Computed values

At the MACE-MPA-0+D3(BJ) (machine-learned potential) level, SeS5 (space group C2) (remark: doubtful: it relaxed to a cell whose proportions differ from the given one's by over 8%) shows an alloy formation energy referenced to the P3221 phases of selenium and sulfur of 17.33 meV/atom.
At the rev-vdW-DF2 level, Se2S (space group C2, #5) (remark: doubtful: it includes the strain energy of another functional's geometry) shows an alloy formation energy referenced to the P3221 phases of selenium and sulfur of 23.82 meV/atom.